Calculated properties

Formula  Symmetry  System  Theory  Remark  Result
Au2Cu13  P-1  -  AM05  -  N(E) within ~0.4 eV of E_F 0.279 states/eV per atom
Ti4VPd3(110) surface  No. 123  6.1 Å thick  LDA  -  work function Φ 3.99 eV
Ti3ZnN  No. 194  -  HSE06  doubtful: it includes the strain energy of another functional's geometry  formation energy -0.87 eV per atom
cubic antiperovskite Ca3GeO  Pm-3m  Nb substituting for Ca, 1 in 21  PBEsol  -  net spin magnetic moment per cell 3.005 μ_B; max. atomic spin moment m_s 1.405 μ_B
NiSnSb2(11-20) surface  No. 156  4.1 Å thick  BLYP  -  surface energy 0.26 J m-2
AgCu6(010) surface  No. 71  5.2 Å thick  CHGNet 0.3.0 (machine-learned potential)  -  surface energy 0.98 J m-2
Ge9C  Cm  (010) surface, 7.7 Å film  r2SCAN  -  surface energy 1.01 J m-2
MgNi2H3(110) surface  No. 64  9.9 Å thick  r2SCAN+rVV10  -  theoretical band gap 0.00 eV
MnFeS2  P-4m2  sheet, 4 layers  r2SCAN+D3(BJ)  -  net spin moment 1.82 μ_B/atom
Ba2YO3F(100) surface  No. 129  10.8 Å thick  r2SCAN  -  electron affinity (EA) 0.73 eV
La5Ir2Zn5  C2/m  (100) surface, 5.7 Å film  HSE12s  doubtful: it includes the strain energy of another functional's geometry  surface energy 0.89 J m-2
SrZnO2  No. 33  H atom occupying an O lattice site (site 1 of 2), on 1 of 16 sublattice sites  PBEsol  doubtful: the cells may differ in a second way, such as a distortion that only some of them made, so their differences needn't come from the stated change  substitution energy E_sub 4.29 eV
Ti2TlInSn2  No. 6  -  PBEsol  doubtful: the cell and its end members may not have kept one structure  ΔE_mix vs. Cmcm TiInSn and Cmcm TiTlSn 30.66 meV atom⁻¹
Be2SnSiSb3As  No. 1  -  r2SCAN  -  transverse acoustic velocity v_T in polycrystalline form 2.861 km s⁻¹; Debye temperature from elastic constants 322.8 K
BaYAu2  P4/mmm  Ag substituting for Au, 1 in 16  HSE06  -  N(E) within ~0.4 eV of E_F 0.671 states/eV per atom
Fe9AlGa2  No. 71  -  PBEsol  -  net spin moment 1.46 μ_B/atom